DFT results

## gaseous BiBr3⁻, doublet, anion of: bismuth tribromide
ωB97X-D3(BJ) results
Hirshfeld charge on the Bi atom: 0.29 e
least positive Hirshfeld charge on one Br atom: -0.48 e
most positive Hirshfeld charge on one Br atom: -0.32 e
Hirshfeld spin population on the Bi atom: 0.83
Hirshfeld spin population on each Br atom: 0.06

## gaseous Bi(NMe2)2⁻, singlet, anion of: bis(dimethylamido)bismuth
ωB97X-D3(BJ) results
Hirshfeld charge on the Bi atom: -0.13 e
Hirshfeld charge on each dimethylamido ligand: -0.43 e